First-principles data

When Zr₅SiN₈ in F4̄3m is calculated with PET-OMAD-S (machine-learned potential), the volume is 13 Å³ per atom.
We ran r2SCAN+D3(BJ) on Nb₂Mo₂S₅Se₃ in P3m1 (ε_biax = +2.4% in the (0001) plane, all other strains zero) (remark: doubtful) and found that its density of states within about 0.4 eV of the Fermi level is 0.373 states/eV per atom.
When YCoO3 in R3c is calculated with revPBE (remark: doubtful: the gap is so narrow that the bands may be inverted), the hole mass (harmonic mean over directions) is 2.888 m_e.
We ran PBEsol on AuCu₄In₃ in P6̄m2 (same cell size and shape as AuPd₄In₃) and found that its mean distance to the nearest neighbour is 2.668 Å and its mean distance from the Cu site to its 12 nearest neighbours is 2.804 Å.